Simulation summary

PET-MAD-S 1.6 (machine-learned potential) gives RaAgSH (space group P4/nmm) an energy of formation of -0.9 eV per atom.
LDA gives Li<sub>2</sub>TeCl<sub>6</sub> (space group P-31c) an energy of formation of -1.4 eV per atom.
vdW-DF predicts that Lu3NbO7 (space group Pnma) (remark: doubtful: it includes the strain energy of another functional's geometry) has an energy of formation of -3.5 eV per atom.
PBEsol predicts that Li<sub>2</sub>CaAg<sub>2</sub>P<sub>2</sub> (lithium calcium silver phosphide) (space group R-3m) has an energy of formation of -0.6 eV per atom.
PET-OMat-S (machine-learned potential) gives the Zn-Ni compound ZnNi<sub>3</sub> (space group I4/mmm) an energy of formation of -0.1 eV per atom.
SevenNet-l3i5 (machine-learned potential) gives TlUF6 (space group R-3) an energy of formation of -3.2 eV per atom.
PBEsol gives SrPtGa2Si (space group I4mm) an energy of formation of -0.7 eV per atom.
r²SCAN predicts that the Fe-Co-In compound FeCoIn (space group P3m1) (remark: doubtful: it includes the strain energy of another functional's geometry) has an energy of formation of 0.2 eV per atom.
r²SCAN gives Zr<sub>6</sub>C (zirconium carbide) (space group P-31m) an energy of formation of -0.3 eV per atom.
r²SCAN gives FeSiAl (space group I4mm) an energy of formation of -0.2 eV per atom.
PBEsol predicts that PbSn<sub>4</sub>MgSe<sub>6</sub> (lead tin magnesium selenide) (space group P2/m) has an energy of formation of -0.6 eV per atom.
r²SCAN gives the Ca-Ir-Al compound Ca<sub>2</sub>Ir<sub>2</sub>Al (space group Immm) an energy of formation of -0.7 eV per atom.